Simulation summary

## monoclinic BeThPO$_4$N (#14), ion: Cu, by: interstitial, directions: 1
a search for hops corrected in HSE06 (with a learned potential, which alone relaxed some or all structures) results
HSE06-calculated migration energy E$_m$ of Cu_i along the easiest route: 3.51 eV

## monoclinic lanthanum(III) tungstate (#15), ion: Cu, by: interstitial, directions: 1
HSE06 (on a learned potential's structures, which DFT didn't relax again where its forces were small, with any size correction from that potential's own relaxations, and in HSE06's lattice) results
HSE06-calculated migration energy E$_m$ of Cu_i along the easiest route: 1.95 eV

## monoclinic La$_5$Ta$_2$O$_{12}$ (#12)
a search for hops corrected in HSE06 (with a learned potential, which alone relaxed some or all structures) results
HSE06-calculated migration energy E$_m$ of Cu_i along the easiest route: 1.14 eV

## foordite (tin niobate)
a search for hops corrected in HSE06 (with a learned potential, which alone relaxed some or all structures) results
HSE06-calculated migration energy E$_m$ of Cu_i along the easiest route: 0.34 eV

## orthorhombic Sr$_2$HfO$_4$ (#55), ion: Cu, by: interstitial, directions: 1
HSE06 (on a learned potential's structures, which DFT didn't relax again where its forces were small, with any size correction from that potential's own relaxations, and in HSE06's lattice) results
remark: here with no correction for the supercell's size
HSE06-calculated migration energy E$_m$ of Cu_i along the easiest route: 0.87 eV

## monoclinic Lu$_2$Mg$_3$O$_6$ (#12), ion: Cu, by: interstitial, directions: 1
a search for hops corrected in HSE06 (with a learned potential, which alone relaxed some or all structures) results
HSE06-calculated migration energy E$_m$ of Cu_i along the easiest route: 3.87 eV

## orthorhombic LiTiSiO$_4$ (#62), ion: Cu, by: interstitial, directions: 1
HSE06 (on a learned potential's structures, which DFT didn't relax again where its forces were small, with any size correction from that potential's own relaxations, and in HSE06's lattice) results
HSE06-calculated migration energy E$_m$ of Cu_i along the easiest route: 1.81 eV

## monoclinic Ba$_5$Ta$_4$O$_{15}$ (#12), ion: Cu, by: interstitial, directions: 1
HSE06 (on a learned potential's structures, which DFT didn't relax again where its forces were small, with any size correction from that potential's own relaxations, and in HSE06's lattice) results
HSE06-calculated migration energy E$_m$ of Cu_i along the easiest route: 4.09 eV

## AlRhO3 (R3c), ion: Cu, by: interstitial, directions: 1
a search for hops corrected in HSE06 (with a learned potential, which alone relaxed some or all structures) results
HSE06-calculated migration energy E$_m$ of Cu_i along the easiest route: 2.26 eV

## Gd2Si2O7 (Pnma), ion: Cu, by: interstitial, directions: 1
a search for hops corrected in HSE06 (with a learned potential, which alone relaxed some or all structures) results
HSE06-calculated migration energy E$_m$ of Cu_i along the easiest route: 1.68 eV

## Mg3Co2Mn2O8 (C2/m), ion: Cu, by: interstitial, directions: 1
a search for hops corrected in HSE06 (with a learned potential, which alone relaxed some or all structures) results
HSE06-calculated migration energy E$_m$ of Cu_i along the easiest route: 3.99 eV

## fergusonite YNbO4 (C2/c), ion: Cu, by: interstitial, directions: 1
a search for hops corrected in HSE06 (with a learned potential, which alone relaxed some or all structures) results
HSE06-calculated migration energy E$_m$ of Cu_i along the easiest route: 1.07 eV

## Nd2Ti2O7 (Fd-3m), ion: Cu, by: interstitial, directions: 1
HSE06 (on a learned potential's structures, which DFT didn't relax again where its forces were small, with any size correction from that potential's own relaxations, and in HSE06's lattice) results
HSE06-calculated migration energy E$_m$ of Cu_i along the easiest route: 1.43 eV

## Mg6Ge9N16 (P1), ion: Cu, by: interstitial, directions: 1
a search for hops corrected in HSE06 (with a learned potential, which alone relaxed some or all structures) results
HSE06-calculated migration energy E$_m$ of Cu_i along the easiest route: 4.65 eV

## tetragonal NaCa$_2$YO$_4$ (#141), ion: Cu, by: interstitial, directions: 1
a search for hops corrected in HSE06 (with a learned potential, which alone relaxed some or all structures) results
HSE06-calculated migration energy E$_m$ of Cu_i along the easiest route: 1.99 eV

## InTaO3 (C2/m)
a search for hops corrected in HSE06 (with a learned potential, which alone relaxed some or all structures) results
remark: here with no correction for the supercell's size
HSE06-calculated migration energy E$_m$ of Cu_i along the easiest route: 0.46 eV

## trigonal Al$_2$Nb$_6$O$_{11}$ (#164), ion: Cu, by: interstitial, directions: 1
a search for hops corrected in HSE06 (with a learned potential, which alone relaxed some or all structures) results
HSE06-calculated migration energy E$_m$ of Cu_i along the easiest route: 3.05 eV

## m-hafnia, ion: Cu, by: interstitial, directions: 1
a search for hops corrected in HSE06 (with a learned potential, which alone relaxed some or all structures) results
HSE06-calculated migration energy E$_m$ of Cu_i along the easiest route: 1.86 eV

## monoclinic Ni$_9$V$_2$O$_{12}$ (#12), ion: Cu, by: interstitial, directions: 1
a search for hops corrected in HSE06 (with a learned potential, which alone relaxed some or all structures) results
remark: here with no correction for the supercell's size
HSE06-calculated migration energy E$_m$ of Cu_i along the easiest route: 3.30 eV

## Ca5Mg4V6O24 (I4122), ion: Cu, by: interstitial, directions: 1
HSE06 (on a learned potential's structures, which DFT didn't relax again where its forces were small, with any size correction from that potential's own relaxations, and in HSE06's lattice) results
HSE06-calculated migration energy E$_m$ of Cu_i along the easiest route: 2.90 eV

## Mg2Ge3O8 (P4332), ion: Cu, by: interstitial, directions: 1
HSE06 (on a learned potential's structures, which DFT didn't relax again where its forces were small, with any size correction from that potential's own relaxations, and in HSE06's lattice) results
HSE06-calculated migration energy E$_m$ of Cu_i along the easiest route: 3.18 eV

## rhombohedral calcium metagermanate (#148), ion: Cu, by: interstitial, directions: 1
a search for hops corrected in HSE06 (with a learned potential, which alone relaxed some or all structures) results
HSE06-calculated migration energy E$_m$ of Cu_i along the easiest route: 2.22 eV

## triclinic Ni$_7$Ga$_2$O$_{10}$ (#2), ion: Cu, by: interstitial, directions: 1
a search for hops corrected in HSE06 (with a learned potential, which alone relaxed some or all structures) results
HSE06-calculated migration energy E$_m$ of Cu_i along the easiest route: 4.59 eV

## rhombohedral BiMg$_2$FeO$_6$ (#146)
HSE06 (on a learned potential's structures, which DFT didn't relax again where its forces were small, with any size correction from that potential's own relaxations, and in HSE06's lattice) results
remark: here with no correction for the supercell's size
HSE06-calculated migration energy E$_m$ of Cu_i along the easiest route: 1.01 eV